First-principles data

Formula, Symmetry, Case, experimental value, Method, Remark, Result
Cu6TaTe8V, "P-4m2, No. 115", "neutral Cu vacancy (Vac(Cu)) (site 1 of 3), 32-site supercell, all Δμ = 0 relative to the elemental phases", -, GGA-PBEsol, -, formation enthalpy 0.93 eV
Cu3MnO4, "Fmmm, No. 69", -, -, r²SCAN, -, largest single-site spin moment (m_max) 3.318 Bohr magnetons
AgAuCu4Sn2, "Amm2, No. 38", -, -, HSEsol, -, DOS near E_F (about ±0.4 eV) 0.215 states/eV per atom
Ti4InSiC2, P-6m2, "Ge substituting for C, 1 in 8", -, LDA, -, DOS near E_F (about ±0.4 eV) 0.436 states/eV per atom
PdRb2SSe, "Cmc21, No. 36", -, -, HISS, -, average electron effective mass 0.68 m₀
AuCdRbS2, "Pcca, No. 54", "neutral S vacancy (V(S)), 40-site supercell, all Δμ = 0 relative to the elemental phases", -, AM05, doubtful: it includes the strain energy of another functional's geometry, formation enthalpy 2.11 eV
Pd8Ti, "I4/mmm, No. 139", -, -, GGA-PBEsol, -, DOS near E_F (about ±0.2 eV) 0.973 states/eV per atom
Ca5O6Sr, "C2/m, No. 12", "substitutional Na on the Ca site (Na(Ca)) (site 1 of 3), on 1 of 15 sublattice sites", -, r2SCAN+D4, "doubtful: the moment doesn't fit the electron count, so bands are partly filled on this k-mesh", total magnetization of the cell 0.782 Bohr magnetons; largest single-site spin moment (m_max) 0.149 Bohr magnetons
ordered W0.25Mo0.75Se1.5Te0.5, "Imm2, No. 44", "neutral antisite W on the Te sublattice (W(Te)), 24-atom simulation cell", -, r2SCAN+rVV10, -, average outward breathing displacement of the defect's nearest neighbours -0.023 angstrom; largest displacement of a host atom 0.257 angstrom
InLiMg2Se4, "Ama2, No. 40", -, -, B3PW91, -, calculated electronic band gap 2.55 eV
CdCl6Na2Sn, "R3, No. 146", "substitutional Se on the Cl site (Se(Cl)) (site 1 of 2), on 1 of 24 sublattice sites", -, LDA, -, calculated largest energy gap near the Fermi level 1.419 eV; calculated HOMO-LUMO gap 0.207 eV
Al3AuSc2(10-10) surface, "P63/mmc, No. 194", 4.6 Å thick film, -, HSE06, -, DOS near E_F (about ±0.2 eV) 0.606 states/eV per atom
ordered GeS0.5Se0.25Te0.25(11-20) surface, "R3m, No. 160", 5.9 Å thick film, -, HSEsol, -, ionisation energy 5.39 eV
AgBiZn, "C2/m, No. 12", "substitutional Cu on the Zn site (Cu(Zn)), on 1 of 8 sublattice sites", -, r²SCAN, -, DOS near E_F (about ±0.4 eV) 0.255 states/eV per atom
C5Mo2Si2Ti, "R3m, No. 160", "substitutional vanadium on the Ti site, on 1 of 4 sublattice sites", -, GGA-PBEsol, -, DOS near E_F (about ±0.4 eV) 0.374 states/eV per atom
sodium tricyanomethanide, "P-1, No. 2", "substitutional B on the C site (B(C)) (site 2 of 4), B doping level: 12.5%", -, DD-r2SCANH, "doubtful: the run may have ended in a false, metastable or unconverged electronic or spin state", calculated largest energy gap near the Fermi level 3.279 eV; total magnetization of the cell 0.500 Bohr magnetons; largest single-site spin moment (m_max) 0.408 Bohr magnetons
MgV4O10, P-1, "neutral O vacancy (site 3 of 5), 30-atom cell", -, r²SCAN, -, total magnetization of the cell 6 Bohr magnetons; largest single-site spin moment (m_max) 1.316 Bohr magnetons
CTi3, "Immm, No. 71", -, -, PET-OMat-S (machine-learned potential), -, E_form -0.45 eV atom⁻¹
γ-indium monoselenide, "R3m, No. 160", "substitutional Sn on the Se site (Sn(Se)) (site 2 of 2), on 1 of 14 sublattice sites", "undoped InSe (γ, R3m): band gap 1.25 eV (single crystal, 298 K, PL peak energy, exfoliated multilayer flake about 20 nm thick, photoluminescence)", HSE06+D3(BJ), -, calculated largest energy gap near the Fermi level 0.525 eV; calculated HOMO-LUMO gap 0.525 eV; total magnetization of the cell 0.000 Bohr magnetons; largest single-site spin moment (m_max) 0.000 Bohr magnetons
GeMoPt2Si2(110) surface, "Pmc21, No. 26", 9.8 Å thick film, -, GGA-PBEsol, -, calculated electronic band gap 0.00 eV
BaRh6Si4, "P-6m2, No. 187", -, -, HSE06, -, C33 287.9 GPa; C44 97.44 GPa; Poisson's ratio (Hill) 0.308
Co3Mn2Ni3, "P4mm, No. 99", "neutral antisite Ni on the Co sublattice (Ni(Co)) (next to 4 Co, 4 Mn and 4 Ni), 32-atom simulation cell", -, r²SCAN, -, average outward breathing displacement of the defect's nearest neighbours -0.011 angstrom; largest displacement of a host atom 0.032 angstrom
Ge2O8ScTa, "I-4m2, No. 119", "neutral Ge vacancy (V(Ge)) (site 1 of 2), 24-atom simulation cell", -, GGA-PBEsol, -, total magnetization of the cell 4 Bohr magnetons
CoCu2(001) surface, "P2/m, No. 10", 18.5 Å thick film, -, r²SCAN, -, workfunction 4.90 eV